DFT results

When the Si self-interstitial in 4H-SiC (4H polytype, charge -1, spin 1/2, about C1 symmetry, nucleus: Si with 4 C at 1.83 to 1.90 Å, 2.76 Å from the atom with the most spin) is calculated with DD-PBE0 on HSE06 geometries (remark: this charge is never the stable one; the isotropic part lacks core polarization), the ²⁹Si isotropic hyperfine coupling constant is -21.3 MHz and the axial component b of the ²⁹Si hyperfine tensor (A∥ = a + 2b) is -1.47 MHz. We ran scalar-relativistic Hartree-Fock on an isolated pair of neutral Na and Ti atoms (lowest electronic state found, relative to the separate atoms) (remark: not checked against measurements) and found that its interaction energy at a separation of 2.6 Å is 0.834 eV. When the Li interstitial in HfO₂ (hafnium oxide) [P4₂/nmc] is calculated with r²SCAN (remark: may be far off, from a poor partition), the lithium Bader net charge at a total defect charge of +1 is 0.87 e. When an O₂_i molecule in a-In-Ga-Zn-O at an In:Ga:Zn atomic ratio of 2:1:2 (charge 0, as a triplet O2 molecule, with O bonded to Zn at 2.45 Å, and O bonded to no metal) is calculated with r²SCAN (remark: a learned potential made the glass), the O–O bond length is 1.215 Å, the harmonic frequency of the defect's highest localized mode with the host clamped is 1489 cm-1 and the average partial charge of that oxygen from Bader analysis is -0.08 e. We ran scalar-relativistic PBE0 on a pair of neutral Ne and Sn atoms in vacuum (lowest electronic state found, relative to the separate atoms) (remark: not checked against measurements) and found that its interaction energy at a separation of 0.5 Å is 986.6 eV, its interaction energy at a separation of 0.6 Å is 557.8 eV, its interaction energy at a separation of 0.7 Å is 336.4 eV, its interaction energy at a separation of 0.8 Å is 214.6 eV, its interaction energy at a separation of 0.9 Å is 140.2 eV and its interaction energy at a separation of 1 Å is 88.55 eV. When a Ga atom (neighbours O at 1.79, 1.83, 1.84 and 1.91 Å; nearest metal Ga at 2.68 Å; 4.39 Å from the defect) at an O vacancy (charge +1; the missing O was bonded to 3 Ga; nearest metals Ga at 1.7 Å, Ga at 2.4 Å, Zn at 3.3 Å, Zn at 3.4 Å and Ga at 3.5 Å) in gallium zinc oxide (amorphous, 2 Ga per 1 Zn) is calculated with LAK on r2SCAN geometries (remark: a learned potential made the glass; this form is never the stable one in HSE06), the s-channel spin population in the atom's projector augmented-wave sphere is 0.004 electrons, the atomic p spin population (PAW sphere) is 0.004 electrons and the spin-up minus spin-down d occupation in the atom's PAW sphere is 0.001 electrons. We ran r2SCAN ΔSCF on r2SCAN+rVV10 geometries on an N atom (in N2; bonded to N, and to Ru of the surface) of reacted N2O (split into N2 (on Ru) and O (on Ru)) on uncovered (0001) face of ruthenium (coverage 0.99 per nm²) (remark: not checked against measurements; other products may be lower) and found that its N 1s XPS chemical shift referenced to N bonded to N in gas-phase N₂O, with the work function of the surface without adsorbate added is -3.12 eV, its initial-state contribution to the N 1s core-level shift relative to N bonded to N in gas-phase N₂O (work function of the adsorbate-free surface added) is 1.24 eV and its core-hole screening component of the N 1s XPS shift relative to N-bonded N in gaseous N₂O after adding the work function of the surface without the adsorbate is -4.36 eV. We ran r²SCAN on the Al self-interstitial diffusing along a grain boundary in CsCl-type NiAl (Σ5 symmetric tilt, (210) plane, [001] axis) (remark: not checked against measurements; a path might leave an antisite behind; may depend on the cell's width) and found that its migration energy along [1-20] is 1.78 eV. When Zn(C2H5)2 adsorbed on Mo(110) precovered with 8.0 Cl per nm² (1.12 nm² cell) is calculated with RPBE//rev-vdW-DF2 (remark: the same calculation in rev-vdW-DF2 missed its lab check on clean surfaces; the layer rearranges into a higher form than its reference, and a lower one may exist; an adsorbed state may be short-lived; it may split as it lands), the change in adsorbate binding energy from the clean surface (positive = weakened, negative = strengthened) is 1.85 eV. We ran ωB97M-V//ωB97X-D3(BJ) on the gas-phase dissociative ionization e⁻ + ZrCl3(NCO) → ZrCl3⁺ + NCO + 2 e⁻ (remark: not checked against measurements) and found that its reaction threshold energy from thermochemistry at 0 K is 12.85 eV. We ran PBEsol on HSE06 geometries on an Ag dopant on a Ga site in InGaZnO₄ (indium gallium zinc oxide) [P2/m] (Ga and Zn ordered in rows, charge -1, spin 1/2, about Cs symmetry, nucleus: Ag with 5 O at 2.09 to 2.23 Å, part of the defect and with the most spin) and found that its net spin within the atom's Voronoi cell is 0.411 electrons. When the etch step *Al + *Br → AlBr(g) (the Al is an adatom, and takes Br from the terrace) on Al(111) with 0.9 Br/nm² on the terrace (1.10 nm² cell) is calculated with r2SCAN+rVV10, the ZPE correction to the reaction energy toward the non-interacting products is -0.02 eV. When the etch step (*O)3Si(OCH3) + HF(g) + H2O(g) → (*O)3SiF + CH3OH(g) + H2O(g) (HF replacing OCH3, with H2O as the proton's relay) on SiO₂(101) surface in the α-cristobalite phase with a silanol number of 4.9 OH/nm² (single silanols) (1.63 nm² cell) is calculated with r2SCAN+rVV10 (remark: this method missed its lab check on barriers), the E(TS) − E(adsorbed reactants) is 1.15 eV, the E(TS) − E(separated reactants) is -0.27 eV, the backward barrier from the surface-bound products is 1.01 eV and the effective activation energy E_a,eff (largest rise from any state to any subsequent state, desorption included) is 1.24 eV. When e + IF₄ → F + IF₃+ + 2e (dissociative ionization, gas phase) is calculated with PBE0-D3(BJ)//ωB97X-D3(BJ) (remark: not checked against measurements), the reaction threshold energy from thermochemistry at 0 K is 12.94 eV. When a vacancy of S beside a vacancy of S in the same plane in free-standing monolayer MoSSe (Janus 2H) is calculated with r2SCAN+rVV10, the preferred charge state when the Fermi level lies at the middle of the band gap is 0.00 e. We ran CCSD(T)//ωB97X-D3(BJ) on the gas-phase dissociative electron attachment e⁻ + SbMe2(iPr) → SbMe2⁻ + iPr (remark: not checked against measurements) and found that its reaction threshold energy from thermochemistry at 0 K is 1.38 eV. We ran transition-state theory on optB88-vdW//r2SCAN+rVV10 on bis(ethylcyclopentadienyl)ruthenium adsorbed on a full inhibitor layer of benzotriazole (bound by benzotriazole + NH2* → C6H4N3* + NH3; 3.4 per nm²), less one molecule per cell, on amorphous Si₃N₄ with 4.3 NH₂ and 4.3 NH per 100 Å² of surface (1.16 nm² cell, gas at 10 Pa) (remark: not checked against measurements; one patch of a glass that a learned potential made; the slab has a lower form; with estimated vibrations) and found that its common logarithm of the fraction of sites occupied by the intact molecule at equilibrium at 250 °C, disregarding reactions is -1.9. When the removal of one surface atom as TiCl(g) on initially bare TiN(100), after replacing 1.4 N per nm² by 3 Cl each (0.71 nm² cell) is calculated with r2SCAN+rVV10 (remark: not checked against measurements; an upper bound), the lowest removal energy found among the sites, with any ligands supplied by the surface is 7.45 eV. When R3m InGaZnO₄ with 25% of the In atoms replaced by La (3.1×10²¹ cm⁻³) (crystal with Ga and Zn in separate layers, periodic array of neutral dopants, at the undoped r2SCAN lattice, no spin-orbit coupling) is calculated with LAK on r2SCAN geometries (remark: the same calculation in HSE06 missed its lab check), the theoretical Δ(E_C − E_V) on doping for the host-like band edges is 0.333 eV. When Ca₂Cu₆P₅ (calcium copper phosphide) [I4/mmm] (r2SCAN structure) is calculated with r2SCAN + Boltzmann transport with a constant mean free path (remark: not checked against measurements), the transverse orbital magnetoresistance Δρ/ρ at Bλ = 100 T nm (averaged over three axes) is 3.8 %, the transverse orbital magnetoresistance Δρ/ρ at Bλ = 1000 T nm (averaged over three axes) is 81 %, the longitudinal orbital MR (three-axis average, field × mean free path = 100 T nm) is 0.95 % and the longitudinal orbital MR (three-axis average, field × mean free path = 1000 T nm) is 18 %. When one H2 molecule in Ta₂O₅ in non-crystalline form (at one cell's bottleneck, in a ring of 8 Ta and 8 O atoms, centred 1.5 Å from the nearest atom of the undisturbed glass, closest contact H to O 1.86 Å) is calculated with rev-vdW-DF2 on r2SCAN+rVV10 geometries (remark: not checked against measurements; a learned potential made the glass; bonds of the glass change; a lower path may be missing; the top is approximate, as no saddle converged), the permeation barrier (highest point on the lowest-barrier path through the glass, relative to the free gas) is 1.22 eV and the E_TS − E_min for diffusion (TS: highest point of the easiest path through the glass, min: lowest-energy site) is 1.28 eV. When bond cleavage in Ta(NH)Cl₂* yielding Ta(NH)Cl* + Cl* on ε-TaN(10-11) terminated by N atoms is calculated with optB88-vdW//rev-vdW-DF2 (remark: the same calculation in rev-vdW-DF2 missed its lab check; the barrier may be far too high, as the path may not begin at the reactant's lowest pose), the forward activation barrier from the adsorbed reactant is 0.67 eV. When an O atom (of a hydroxyl; neighbours In at 2.15 Å (which has 5 O), In at 2.20 Å (6 O), Zn at 2.27 Å (5 O); H at 0.973 Å; 0.97 Å from the defect) at interstitial H (charge +1; as a hydroxyl; nearest metals Zn at 2.3 Å, In at 2.4 Å, In at 2.5 Å, Zn at 2.6 Å and In at 3.0 Å) in amorphous phase of In-Ga-Zn-O with 5:1:6 cation stoichiometry is calculated with HSE06 ΔSCF on r2SCAN geometries (remark: a learned potential made the glass; without the cell's charged background, about 0.2 eV higher per unit of positive charge), the ΔBE(O 1s) relative to the O mean in the defect-free film is 1.73 eV. We ran ωB97X-D3(BJ) on gaseous Pd(O2CH)⁻ (singlet, rearranged, anion of: (formato)palladium) and found that its Hirshfeld charge q(Pd) is -0.15 e. We ran r²SCAN on polar o-ZrO₂ with 3.12% of the cations replaced by Zn and 1.56% of the O sites left vacant as compensation ((111) film at +2% biaxial strain, one quasi-random Zr31ZnO63 cell, single domain, axis 1 the long one and 3 along the polarization as counted from fluorite) (remark: not checked against measurements) and found that its piezoelectric charge constant d33,f of a clamped film, perpendicular to the film plane is 0.41 pm/V. We ran r2SCAN+rVV10 on calcium-doped zinc blende ZnO, 33.3 at.% on the cation sublattice (stress-free, one quasi-random Zn32Ca16O48 cell) (remark: not checked against measurements) and found that its energy referenced to the wurtzite polymorph is 44.5 meV per formula unit. We ran B3LYP-D4/C-PCM with no outer waters on [In(H₃SiO₄)(OH)(H₂O)₄]+ in water (octahedral, singlet, ligand bound by 1 O, protonated at O ×3; ligand, in any protonation state: silicate) and found that its harmonic wavenumber of the highest-frequency mode is 3812 cm-1. We ran DD-PBE0 on an O vacancy holding one H in amorphous In-Ga oxide (In:Ga = 1:1) (Fermi level at the conduction band minimum, against ½O2 and ½H2) (remark: a learned potential made the glass; not checked against measurements; some of its traps are shallow in r2SCAN, and may ionise in a larger cell) and found that its formation energy standard deviation among defect sites, charge -1 is 0.49 eV. When CH₃CH₂CH₂CH₃(ads) on Pt(111) is calculated with detailed balance with unit sticking on rev-vdW-DF2 (remark: this method missed its lab check on binding energies), the log10 of the desorption rate constant in s⁻¹ at 200 °C is 9.8, the log10 of the desorption rate constant in s⁻¹ at 300 °C is 10.8 and the log10 of the desorption rate constant in s⁻¹ at 400 °C is 11.5. We ran HSE06+rVV10 on r2SCAN+rVV10 geometries on isolated Ti atom on free-standing monolayer 1H-MoS₂ stretched biaxially by 4%, with two closest-spaced S vacancies on opposite faces (where it lands, in a periodic sheet of 79 atoms) and found that its highest occupied level relative to vacuum on the atom side is -5.83 eV and its E_LUMO − E_vac (atom side) is -4.67 eV. We ran r²SCAN on Si diffusion along the Σ5 (310)[001] symmetric tilt grain boundary in fcc Cu (remark: this method missed its lab check) and found that its energy difference between substitutional Si and the most stable state of Si there is 0.00 eV, its energy of the Si–vacancy complex on Cu sites above the most stable Si configuration there is 0.52 eV and its energy difference between the Si interstitial or interstitialcy and the most stable state of Si there is 0.21 eV. When the attack of aqueous OH⁻ on the SiGe cluster model SiH₂(OH)-Si(GeH₃)₃ with cleavage of the Si–Si bond (3 further explicit waters, etchant at 1 mol/L, associative path) is calculated with LC-ωPBE-D3(BJ)/SMD//B3LYP-D4 (remark: this method missed its lab check), the maximum Gibbs energy rise from the reactants or any minimum to a later transition state at 25 °C is 53.9 kJ/mol and the log₁₀(k_TST/s⁻¹) per bond (25 °C, [etchant] = 1 M) is 3.3.